Simulation summary

At the PBEsol level, triclinic CuAg3Zn2Sn2S8 (P1) shows an enthalpy of formation of -0.4 eV per atom.
According to r2SCAN, CsK3Hf4Te8 (R3m) has an enthalpy of formation of -1.0 eV per atom.
According to PET-OMat-S (machine-learned potential), monoclinic Mo2As3 (C2/m) has an enthalpy of formation of -0.3 eV per atom.
At the PBEsol level, Sc4PAsBi2 (Imma) shows an enthalpy of formation of -1.0 eV per atom.